DFT results

Boltzmann equation in r²SCAN run on CaTh2CuAs3Te (C2), temperature: 300 finished: mean lattice thermal conductivity in r2SCAN at 300 K = 1.23 W/(m K), lattice thermal conductivity in its worst direction at 300 K by the Boltzmann equation in r2SCAN = 1.08 W/(m K), ratio of the best direction's lattice thermal conductivity to the worst's at 300 K by the Boltzmann equation in r2SCAN = 1.25, mean width of the phonons, as a share of their frequency, in r2SCAN at 300 K = 2.2 %, share of the lattice thermal conductivity that is tunnelling between modes at 300 K by the Boltzmann equation in r2SCAN = 12.16 %
r²SCANh run on Cd3Ga2Ti3O12 (P1) (remark: without LO-TO splitting) finished: highest zone-center phonon frequency = 797 cm⁻¹
DFT-r2SCAN run on Nb3MoB8 (11-21) (P6/mmm, hexagonal) finished: surface energy = 1.92 J/m²
r²SCAN+rVV10 run on Ba2Pb(TeO3)3 (01-11) (P3, trigonal) (remark: perhaps lowered by a distortion) finished: surface energy = 0.38 J/m²